Mn₃FeS₆(0001) surface (R3̄)
functional: r2SCAN+rVV10
γ_surf: 0.60 J/m²

CrP₂O₇ (P2₁)
functional: r2SCAN+U
volume: 12.4 Å^3/atom

TaSn₂(111) surface (Fddd)
functional: LDA
γ_surf: 1.45 J/m²

enargite (Cu₃AsS₄)
functional: HSE06
magnetic moment: 0.00 μB/atom

NiV15Si8O56 (R3)
functional: HSEsol
volume: 13.3 Å^3/atom

Pd2CdAl (Fm-3m)
functional: r2SCAN
G-modulus: 28 GPa
Young modulus: 79 GPa

Mg3CdSe4 (Pm-3m)
functional: r2SCAN+rVV10
volume: 21.0 Å^3/atom

Ga₂SnTe₄ (I4̄)
functional: HSE06
calculated lowest direct bandgap: 1.14 eV

Be₁₅Sn₁₆CP₃₂ (P4̄)
functional: r2SCAN
crystallographic density Dx: 4.00 g/cm3
energy relative to competing phases: 71 meV/atom
atomization energy per atom: 3.72 eV/atom
DOS at EF: 0.09 per eV per atom

Ta₄GaC₂ (Cmcm)
functional: PBEsol
volume: 13.5 Å^3/atom

NiRh3Zn4 (P4/mmm), (110) surface
functional: r2SCAN
ΔE_ads of undissociated H₂O at the r²SCAN level: -0.41 eV

SrMg₈Zn₄(112) surface (I4/mmm)
functional: r2SCAN
γ_surf: 0.84 J/m²

Na₆MgZr₃Si₂O₈(PO₄)₄ (P1)
functional: r2SCAN+rVV10
stabilisation energy of the self-trapped hole relative to the delocalised hole: 1.25 eV
single-particle level of the hole polaron measured from the VBM: 2.74 eV

Si₃As₄ (P4̄3m)
functional: r2SCAN+rVV10
heat of formation: -0.06 eV/atom

ThFe₂SiC(132) surface (Cmcm)
functional: r2SCAN
γ_surf: 2.02 J/m²

KLiS (P4/nmm)
functional: r2SCAN
lowest formation energy of an AB + BA antisite defect pair: 2.15 eV

Li₆UPd₁₂ (R3̄)
functional: r2SCAN
crystallographic density Dx: 9.12 g/cm3
energy relative to competing phases: 37 meV/atom
atomization energy per atom: 3.79 eV/atom
DOS at EF: 0.30 per eV per atom

scheelite ThGeO₄
functional: r2SCAN+rVV10
(001) surface energy (lowest-energy termination): 1.293 J/m²

HfNb₂C₂ (R3̄m)
functional: r2SCAN+rVV10
volume: 13.4 Å^3/atom

PbLa₂Te₄ (I4̄2d)
functional: DD-RSH-CAM with spin-orbit coupling
calculated energy gap: 1.28 eV

La5CS4 (I4/m), (001) surface
functional: r2SCAN
remark: on (001)
r2SCAN N₂(g) dissociative chemisorption barrier: 0.00 eV

Ag₁₆Ga₇SbB₈S₃₂(102) surface (I4̄)
functional: r2SCAN
γ_surf: 0.34 J/m²

Na₅P₃O₁₀ (C2/c)
functional: r2SCAN
electronic contribution to the dielectric constant from r2SCAN: 2.25

GaZr₄Se₈ (R3̄m)
functional: r2SCAN+rVV10
heat of formation: -1.41 eV/atom

Ta3ZnN (Cmcm)
functional: r2SCAN
bulk modulus B0: 244 GPa

Zr₆CoAs₂ (P6̄2m)
functional: r2SCAN+rVV10
volume: 19.2 Å^3/atom

NbSiO₄ (Pmmn)
functional: r2SCAN
volume: 11.6 Å^3/atom

LiCd₂GaTe₄ (I4̄)
functional: HSE06
calculated energy gap: 1.92 eV

Ba₂CdSe₃(001) surface (Pnma)
functional: r2SCAN+rVV10
remark: from the mean of two faces 1.1 eV apart
electron affinity Eea calculated with a semilocal XC functional: 2.84 eV
ionization potential (semilocal DFT): 4.99 eV

LuSc₃Mn₄Si₄ (Pm)
functional: r2SCAN
magnetic moment: 0.00 μB/atom

orthorhombic perovskite SmScO₃
functional: r2SCAN+rVV10
crystallographic density Dx: 6.42 g/cm3
energy relative to competing phases: -40 meV/atom

Ho₂Al₃ (Fdd2)
functional: r2SCAN
remark: 4f levels left out
calculated energy gap: 0.00 eV